Q: What does GGA-PBEsol give for Li$_9$Mg$_7$N$_8$ [F$\bar{4}$3m]?
A: The ρ is 2.35 g/cm³ and the total DOS at the Fermi energy is 0.38 per eV per atom.

Q: What does r²SCAN+U give for FePt3O6 [Cmmm]?
A: The magnetization M is 0.00 μB/atom.

Q: What does r²SCAN+U give for MnFeVO6 [P21]?
A: The site magnetic moment (max.) is 3.86 Bohr magnetons, the saturation magnetic polarisation J$_s$ is 0.00 T and the energy change from FM to the most stable non-FM ordering is -57 meV per magnetic atom.

Task: estimate the HSE06 result for Sr$_4$Bi$_2$O [I4/mmm].
Answer: computed band gap 1.44 eV

Q: What does r²SCAN0 give for B$_2$O$_3$ [P3$_2$]?
A: The ΔE$_f$ is -2.58 eV atom⁻¹.
Experimentally, B2O3 (phase not stated) has a formation enthalpy of -1264 kJ/mol (298 K).

Task: estimate the r²SCAN result for Cs$_2$Rb$_2$Sc$_3$F$_{13}$ [P4/mmm].
Answer: magnetization M 0.00 μB/atom

Task: estimate the r²SCAN result for OsIr [P$\bar{6}$m2] (without spin polarization).
Answer: ρ 22.51 g/cm³, cohesive energy 7.59 eV atom⁻¹ and total DOS at the Fermi energy 0.69 per eV per atom

Q: What does r²SCAN+rVV10 give for K2SrMgBi2 [Pmc21]?
A: The volume per atom is 35.0 A^3/atom.